DFT results

- SiH<sub>2</sub>I<sub>2</sub>* → SiH<sub>2</sub>I* + I* on Cl-precovered Co/Si-terminated CoSi(100) (8.5 Cl/nm²), A = 1.17 nm²: RPBE//rev-vdW-DF2 (remark: the surface itself rearranges; the layer rearranges into a higher form than its reference, and a lower one may exist; the saddle has no imaginary mode on a rigid slab; the barrier may be too low, as DFT didn't follow the whole path) E<sub>a</sub> of the reverse step, with the products adsorbed apart as the reference 0.87 eV
- step HCOOH* → HCO* + OH* on the (0001) surface of ruthenium precovered with 1.3 (Cp) per nm², A = 1.59 nm²: optB88-vdW//rev-vdW-DF2 (remark: the same calculation in rev-vdW-DF2 missed its lab check on clean surfaces' barriers; an adsorbed state may be short-lived) E<sub>a</sub> of the reverse step, with the products adsorbed apart as the reference 0.73 eV
- the reaction H2O* → OH* + H* on Ir(211) precovered with 14.6 F per nm², 1.09 nm² cell: r2SCAN+rVV10//rev-vdW-DF2 (remark: the same calculation in rev-vdW-DF2 missed its lab check on clean surfaces' barriers; the layer rearranges into a lower form than its reference; the layer rearranges into a higher form than its reference, and a lower one may exist; the layer has a lower arrangement that the search missed; the barrier may be too high, as the path starts above the reactants' lowest state) E<sub>a</sub> of the reverse step, with the products adsorbed apart as the reference 0.84 eV
- MoCl* to Mo* + Cl* step over Si-terminated Mo<sub>3</sub>Si(110) pre-covered by O at 5.9 per nm², A = 1.35 nm²: rev-vdW-DF2 (remark: this method missed its lab check on clean surfaces' barriers; the layer rearranges into a higher form than its reference, and a lower one may exist; the barrier may be too high, as the path starts above the reactants' lowest state) E<sub>a</sub> of the reverse step, with the products adsorbed apart as the reference 0.40 eV
- surface reaction SiH<sub>3</sub>CH<sub>3</sub>* → CH<sub>3</sub>* + SiH<sub>3</sub>* over Si-terminated tetragonal WSi<sub>2</sub>(112) pre-covered by 14.5 Si atoms per square nanometre, A = 1.24 nm²: rev-vdW-DF2 (remark: this method missed its lab check on clean surfaces' barriers; the surface itself rearranges; an adsorbed state may be short-lived; the layer rearranges into a lower form than its reference; the search may have missed a lower arrangement of the layer) E<sub>a</sub> of the reverse step, with the products adsorbed apart as the reference 3.30 eV